Simulation summary

BaCu(SeO4)2 (P-1) by DFT (r2SCAN) → C11 134 GPa, C12 38.2 GPa, C13 40.5 GPa, C22 85.6 GPa, C23 31.1 GPa, C33 59.1 GPa
Ba4In2F (I4/mmm) by DFT (r2SCAN) → C11 38.8 GPa, C12 18.3 GPa, C13 15.9 GPa, C33 33.9 GPa, C44 8.3 GPa, C66 16.4 GPa
2,3-dihydroxybutanedioic acid (P2_1) by r²SCAN+rVV10 → C44 13.1 GPa, C55 18.4 GPa, C66 9.9 GPa, C15 -7.3 GPa, C25 -0.6 GPa, C35 -25.1 GPa
Na2MnP5O15 (P2_1/m) by r²SCAN+U → C46 -4.5 GPa
erbium sesquisulfide (P2_1/m) by DFT (r2SCAN) → C11 136 GPa, C12 38.1 GPa, C13 62.9 GPa, C22 141 GPa, C23 49.9 GPa, C33 147 GPa
Hf2ON2 (P1) by DFT (r2SCAN) → C45 7.8 GPa, C46 -0.6 GPa, C56 0.0 GPa
C12H10Cu3N36O2 (P-1) by r²SCAN+rVV10 → C11 67.2 GPa, C12 17.4 GPa, C13 34.7 GPa, C22 62.4 GPa, C23 36.7 GPa, C33 142 GPa
C6H20CoN2O12 (P-1) by r²SCAN+U+rVV10 → C44 12.7 GPa, C55 6.0 GPa, C66 6.6 GPa, C14 0.8 GPa, C15 -1.5 GPa, C16 0.0 GPa
bismuth(III) arsenate (I4_1/a) by DFT (r2SCAN) → C11 215 GPa, C12 144 GPa, C13 100 GPa, C33 186 GPa, C44 40.3 GPa, C66 75.7 GPa
BaAuSi (P2_13) by DFT (r2SCAN) → C11 88.4 GPa, C12 50.0 GPa, C44 31.0 GPa
copper(II) pyroarsenate (C2/m) by DFT (r2SCAN) → C44 66.8 GPa, C55 52.9 GPa, C66 24.8 GPa, C15 17.1 GPa, C25 31.3 GPa, C35 53.2 GPa
BaSrBiSbO6 (P-1) by DFT (r2SCAN) → C24 -1.2 GPa, C25 6.7 GPa, C26 7.2 GPa, C34 8.2 GPa, C35 -4.4 GPa, C36 3.7 GPa
Au3Al (C2/m) by DFT (r2SCAN) → C11 156 GPa, C12 111 GPa, C13 121 GPa, C22 150 GPa, C23 143 GPa, C33 157 GPa
TiNb3Mo (Cm) by DFT (r2SCAN) → C46 -21.9 GPa
NbCoIr2 (Amm2) by DFT (r2SCAN) → C11 529 GPa, C12 160 GPa, C13 151 GPa, C22 490 GPa, C23 190 GPa, C33 500 GPa
SrAl2Sb2 (R-3m) by r²SCAN+rVV10 → C11 99.1 GPa, C12 25.1 GPa, C13 29.2 GPa, C33 77.6 GPa, C44 32.0 GPa, C14 14.4 GPa
CuAl3 (Pnma) by DFT (r2SCAN) → C11 160 GPa, C12 66.6 GPa, C13 81.6 GPa, C22 183 GPa, C23 67.9 GPa, C33 149 GPa
Ag2CuPt2O6 (C2/m) by DFT (r2SCAN) → C46 -8.3 GPa
Sc4Ni3Al16 (P4/mmm) by DFT (r2SCAN) → C11 197 GPa, C12 66.8 GPa, C13 48.4 GPa, C33 221 GPa, C44 53.6 GPa, C66 95.3 GPa
Sr2YPd4Sn3 (P-4m2) by DFT (r2SCAN) → C11 111 GPa, C12 49.6 GPa, C13 65.0 GPa, C33 111 GPa, C66 28.7 GPa
Zr3TiSe8 (R-3m) by r²SCAN+rVV10 → C11 116 GPa, C12 25.4 GPa, C13 9.7 GPa, C33 34.6 GPa, C44 3.9 GPa, C14 0.9 GPa
MgAu6Sb (P4/mmm) by DFT (r2SCAN) (remark: elastically unstable) → C11 149 GPa, C12 117 GPa, C13 101 GPa, C33 117 GPa, C44 -14.6 GPa, C66 27.9 GPa
AgZnF4 (P2_1/c) by DFT (r2SCAN) → C11 124 GPa, C12 87.5 GPa, C13 71.1 GPa, C22 111 GPa, C23 72.5 GPa, C33 121 GPa
MnCoGe (Pnma) by DFT (r2SCAN) → C11 182 GPa, C12 92.2 GPa, C13 114 GPa, C22 242 GPa, C23 157 GPa, C33 273 GPa
Sc4Pt3Zn (R-3m) by DFT (r2SCAN) → C11 195 GPa, C12 106 GPa, C13 92.6 GPa, C33 199 GPa, C44 22.7 GPa, C14 -15.5 GPa
Ba2Au3Zn4Bi (P-4m2) by DFT (r2SCAN) → C11 85.9 GPa, C12 42.6 GPa, C13 51.4 GPa, C33 87.5 GPa, C44 18.3 GPa, C66 9.2 GPa
Cu3O2(BO3) (P2_1/c) by DFT (r2SCAN) → C11 77.5 GPa, C12 48.9 GPa, C13 57.5 GPa, C22 302 GPa, C23 59.2 GPa, C33 219 GPa
La3MgZn (Cmcm) by DFT (r2SCAN) → C44 31.6 GPa, C55 15.9 GPa, C66 30.9 GPa
Pd4Au3 (Immm) by DFT (r2SCAN) → C44 70.7 GPa, C55 16.9 GPa, C66 72.4 GPa
ScMnNiGe2 (I-4m2) by DFT (r2SCAN) → C11 167 GPa, C12 83.9 GPa, C13 82.5 GPa, C33 204 GPa, C44 53.8 GPa, C66 49.2 GPa
Na3NiH5 (Cmcm) by DFT (r2SCAN) → C11 53.7 GPa, C12 19.4 GPa, C13 15.6 GPa, C22 61.9 GPa, C23 20.2 GPa, C33 77.0 GPa
CaAg2Au2 (I4/mmm) by DFT (r2SCAN) → C11 83.3 GPa, C12 77.2 GPa, C13 70.0 GPa, C33 136 GPa, C44 24.6 GPa, C66 37.3 GPa